Computed values

WC gives intermetallic Ni2AgPb in P4/mmm, no. 123 a D(E) averaged from about 0.4 eV below to about 0.4 eV above EF of 0.610 states/eV per atom.